According to r²SCAN+rVV10, the (11-22) surface of C6O3N6 (P63/m) has a specific surface energy of 0.1 J/m2. At the r2SCAN meta-GGA level, the (130) Y₂Pd₄Zn₃ surface (Cmce) shows a specific surface energy of 1.4 J/m2.